Computed values

We ran PBEsol on a neutral V vacancy in Ta3VN4 [P-6m2] (32-atom cell, from the pure elements) and found that its defect formation energy is 4.32 eV.

We ran MS-PBEl on neutral V<sub>Sn</sub> in rhombohedral chromium tin oxide CrSnO<sub>2</sub> [R-3m] (28-atom cell, chemical potentials of the pure elements) (remark: doubtful: it includes the strain energy of another functional's geometry) and found that its defect formation energy is 0.09 eV.

We ran LDA on neutral V<sub>Ir</sub> in cubic W-Ir compound WIr<sub>3</sub> [Pm-3m] (tungsten-rich, 32 atoms/cell) (remark: doubtful: it includes the strain energy of another functional's geometry) and found that its defect formation energy is 3.18 eV.

When neutral Nb<sub>Mo</sub> (site 2 of 2) in a sheet of niobium molybdenum selenide NbMo<sub>2</sub>Se<sub>6</sub> (27-atom cell, chemical potentials of the pure elements) is calculated with r²SCAN, the defect formation energy is -0.58 eV.

We ran PBEsol on neutral H<sub>i</sub> in hexagonal Y-Ag-Al compound YAg<sub>6</sub>Al<sub>4</sub> [P-6m2] (33-atom cell, chemical potentials of the pure elements) and found that its defect formation energy is 0.35 eV.

We ran r2SCAN+D3(BJ) on a neutral Al vacancy (next to 4 S) in AlPS2Se2 [P222] (24-atom cell, from the pure elements) and found that its defect formation energy is 5.30 eV.

We ran SOGGA on neutral Al<sub>In</sub> in trigonal La-In-Al compound La<sub>6</sub>In<sub>2</sub>Al [P31m] (27-atom cell, chemical potentials of the pure elements) and found that its defect formation energy is 0.46 eV.

We ran PET-MAD-S 1.6 (machine-learned potential) on neutral K<sub>i</sub> in rhombohedral francium potassium chloride FrKCl<sub>2</sub> [R-3m] (28-atom cell, chemical potentials of the pure elements) and found that its defect formation energy is 0.90 eV.

When neutral Li<sub>i</sub> in monoclinic Al<sub>6</sub>N<sub>2</sub>P<sub>3</sub>As [Cm] (36-atom cell, chemical potentials of the pure elements) is calculated with LDA (remark: doubtful: it includes the strain energy of another functional's geometry), the defect formation energy is 0.17 eV.

When a neutral vanadium-on-Au antisite defect in orthorhombic V-Au compound V<sub>5</sub>Au [Cmmm] (gold-rich, 24 atoms/cell) is calculated with HSE06 (remark: doubtful: it includes the strain energy of another functional's geometry), the defect formation energy is -0.04 eV.

When neutral V<sub>Ru</sub> in tetragonal Zr-Ru compound Zr<sub>5</sub>Ru [P4/mmm] (zirconium-rich, 24 atoms/cell) is calculated with r2SCAN+SOC, the defect formation energy is 0.81 eV.

We ran MACE-MPA-0 (machine-learned potential) on neutral V<sub>B</sub> (site 2 of 3) in monoclinic tantalum tungsten boride Ta<sub>3</sub>W<sub>3</sub>B<sub>4</sub> [C2] (30-atom cell, chemical potentials of the pure elements) and found that its defect formation energy is 2.24 eV.

We ran AM05 on neutral V<sub>Cu</sub> (next to 8 Au and 4 Cu) in monoclinic Au-Cu-In compound Au<sub>4</sub>Cu<sub>3</sub>In [C2/m] (32-atom cell, chemical potentials of the pure elements) (remark: doubtful: it includes the strain energy of another functional's geometry) and found that its defect formation energy is 0.91 eV.

When neutral V<sub>Te</sub> (site 1 of 2) in orthorhombic Ag<sub>2</sub>SnGeTe<sub>4</sub> [Fmm2] (32-atom cell, chemical potentials of the pure elements) is calculated with r²SCAN, the defect formation energy is 0.49 eV.

We ran PBEsol on neutral V<sub>Zr</sub> in tetragonal hafnium zirconium tantalum germanide HfZrTa<sub>2</sub>Ge<sub>2</sub> [I4mm] (30-atom cell, chemical potentials of the pure elements) and found that its defect formation energy is 4.55 eV.

When neutral Ir<sub>Sc</sub> in trigonal Sc-Ir-Ga compound Sc<sub>3</sub>IrGa<sub>5</sub> [P31m] (27-atom cell, chemical potentials of the pure elements) is calculated with r2SCAN+SOC (remark: doubtful: it includes the strain energy of another functional's geometry), the defect formation energy is 2.61 eV.